DFT results

According to HSE06-D3(BJ)//r2SCAN+rVV10, the reaction O-H* + Hf(MeCp)2Me(OMe) → O-Hf(MeCp)2Me* + MeOH (Hf(MeCp)2Me(OMe) = methoxo(methyl)bis(methylcyclopentadienyl)hafnium) at a full inhibitor layer of butylphosphonic acid (bound by BuPO3H2 + OH* → PC4H10O3* + H2O; 3.4 per nm²) on non-crystalline SiO₂ with 4.1 surface OH groups per square nanometer (1.45 nm² cell) (remark: not checked against measurements; a higher saddle may lie on the way; a spectator ligand has slipped on or left its metal; an unconfirmed saddle; one patch of a glass that a learned potential made; the slab has a lower form) has an apparent barrier (transition state vs. separated reactants) of 2.40 eV, an energy barrier with respect to the adsorbed state of 3.45 eV and a ΔE‡ shift of the TS level by the inhibitor (inhibited − uninhibited, best site on each) of 3.35 eV.

According to DFT-r2SCAN, a Ga atom (bonded to 5 O; 2.70 Å from the defect) at interstitial H (charge -1; as H on metal; nearest metals Zn at 1.6 Å, Zn at 1.7 Å, Ga at 2.7 Å, Zn at 3.1 Å and In at 3.1 Å) in a-InGaZnO₄ (low density, 5.24 g/cc) (remark: not checked against measurements; a learned potential made the glass; usually not the lowest form at this charge; without the cell's charged background, about 0.2 eV higher per unit of positive charge; with the core hole its sign may differ) has a ΔE_B(Ga 1s, initial state) with respect to the pristine-film Ga average of 0.00 eV and an initial-state Ga 1s core-level binding energy shift relative to the same atom in the defect-free structure of 0.09 eV.